Simulation summary

1. MgIn2ZrN4 (I-42m): HSE crystal density 5.632 g/cc, mean nearest-neighbour distance 2.098 Å, unit-cell parameter a 4.921 Å, c-axis lattice parameter 9.769 Å, average distance from the Zr site to its 4 nearest neighbors 2.070 Å
2. Co2MnIn (Fm-3m): r²SCAN crystal density 8.825 g/cc, mean nearest-neighbour distance 2.600 Å, unit-cell parameter a 6.004 Å, average distance from the In site to its 8 nearest neighbors 2.600 Å